Computed values

MgZn2Cd4O7 (Imm2) by r²SCAN -> crystal density 5.995 g/cm3, avg. NN distance rNN 2.037 Å, lattice parameter a 3.383 Å, unit-cell parameter b 23.86 Å, unit-cell parameter c 4.917 Å, average distance d_avg from Zn to the 4 nearest atoms 1.982 Å
GeSi3C4 (P-4m2) by r²SCAN -> crystal density 3.971 g/cm3, avg. NN distance rNN 1.900 Å, lattice parameter a 3.118 Å, unit-cell parameter c 8.812 Å, average distance from the Ge site to its 4 nearest neighbors 1.957 Å
NbSe₂H (R3m) by r2SCAN+D3(BJ) -> crystal density 6.237 g/cm3, avg. NN distance rNN 2.304 Å, lattice parameter a 3.417 Å, unit-cell parameter c 19.90 Å, average distance from the Se site to its 6 nearest neighbors 2.638 Å
BaYPd₂Al₄ (Amm2) by r²SCAN -> crystal density 5.197 g/cm3, avg. NN distance rNN 2.663 Å, lattice parameter a 7.335 Å, unit-cell parameter b 4.220 Å, unit-cell parameter c 11.29 Å, avg. 1NN shell distance (Y site) 3.028 Å